Computed values

| crystal | method | energy relative to the starting structure [eV] |
|---|---|---|
| Si: silicon with 2 B added and 4 Si removed, in charge state −1, structure 833fc1 | PBEsol | -0.25 |